Simulation summary

With r2SCAN+rVV10, we obtain for antiperovskite Sr3GeO (space group Pnma) a formation energy of -1.64 eV per atom. With G0W0@r2SCAN (with r2SCAN's spin-orbit coupling added), we obtain for rutile tin dioxide a computed least direct gap by G0W0 with spin-orbit coupling of 3.41 eV and a computed excess of the least direct gap over the band gap by G0W0 with spin-orbit coupling of 0.00 eV.